Calculated properties

Compound & Symmetry & Method & Calculated energy gap [eV] \\
\hline
Sc$_6$WO$_{12}$ & R$\bar{3}$ & DFT-r2SCAN & 3.58 \\